According to r2SCAN ΔSCF on r2SCAN+rVV10 geometries, a C atom (bonded to H, O and 2 C; one of 4 alike) of gaseous tetraisopropoxozirconium (Zr(OiPr)4) (isolated molecule) (remark: its lab check passed, but lacked some of these elements) has a C 1s BE (vs. E_vac, one-point calibration to experiment) of 291.72 eV, a C 1s core-level shift with respect to C bound to 4 H atoms in gaseous CH₄ of 0.88 eV, an initial-state component of the C 1s binding energy shift with respect to C coordinated by 4 H atoms in gaseous CH₄ of 1.94 eV and a final-state contribution to the C 1s core-level shift relative to C bonded to 4 H in gas-phase CH₄ of -1.06 eV.